{"compound": "O6VY3", "space_group": "R-3", "method": "HSE", "calculated energy gap between occupied and unoccupied states [eV]": 3.011, "largest atomic spin magnetic moment [μ_B]": 1.870}
{"compound": "Ag2GeHgSe2Te2 (110) surface", "space_group": "Fmm2", "system": "9.2 Å film", "method": "GGA-PBEsol", "surface energy [J/m2]": 0.28}
{"compound": "Pb2S3Sn2Te (100) surface", "space_group": "P-1", "system": "20.7 Å film", "method": "optPBE-vdW", "remark": "doubtful: the cells may differ in a second way, such as a distortion that only some of them made, so their differences needn't come from the stated change", "ionization potential [eV]": 4.67}
{"compound": "Sc4Pd2AuGa", "space_group": "R-3m", "system": "(10-10) surface, 5.4 Å film", "method": "r2SCAN+SOC", "work function [eV]": 3.43}
{"compound": "F2TlV", "system": "(11-20) slab, about 10 Å thick (on the ordered crystal's own axes)", "method": "r²SCAN", "magnetization M [μB per atom]": 0.76}
{"compound": "Ta2NbW4", "space_group": "Cm", "system": "V substituting for Ta (8-fold site), 1 in 8", "method": "GGA-PBEsol", "substitution energy [eV]": 0.10}
{"compound": "MgSe3Zn2 (100) surface", "space_group": "I-4m2", "system": "10.1 Å film", "method": "HSE", "ionization potential [eV]": 6.46}
{"compound": "tetragonal IrV", "system": "Al substituting for vanadium, 1 in 16", "method": "SG4", "density of states N(E) averaged over approximately E_F ± 0.4 eV [states/eV per atom]": 1.029}
{"compound": "Ag2LaPd4", "space_group": "I4/mmm", "method": "r²SCAN", "density of states N(E) averaged over approximately E_F ± 0.4 eV [states/eV per atom]": 0.368}
{"compound": "Mg2PbPd8Sn3Y2", "space_group": "Cm", "method": "r²SCAN", "volume [Å3/atom]": 18.4}
{"compound": "Ba2O4V (001) surface", "space_group": "I4/mmm", "system": "13.3 Å film", "method": "HSE", "remark": "doubtful: this k-mesh is coarse for a metal", "ionization potential [eV]": 2.60}
{"compound": "HfZrTi2Se8", "system": "sheet", "method": "HSE", "alloy formation energy referenced to the corresponding HfTiSe4 and ZrTiSe4 sheets [meV/atom]": 0.232}
{"compound": "MgNZr3", "space_group": "Cmcm", "system": "neutral Zr monovacancy (15-fold site), 30-atom cell", "method": "OFR2", "density of states N(E) averaged over approximately E_F ± 0.4 eV [states/eV per atom]": 0.708}
{"compound": "CaCl2I2Rb2", "space_group": "I4/mmm", "system": "neutral Cl monovacancy, 35-atom cell", "method": "r²SCAN", "net spin magnetization integrated over the cell [μ_B]": 1, "largest atomic spin magnetic moment [μ_B]": 0.058}
{"compound": "Ag2ZnAlF7", "space_group": "Imma", "system": "Cd substituting for Ag (8-fold site), 1 in 8", "method": "r2SCAN+D3(BJ)-ATM", "substitution energy [eV]": -0.43}
{"compound": "CoSb2O3Br2", "system": "sheet", "method": "HSE", "remark": "not the ground state", "E_vac − E_CBM [eV]": 3.37}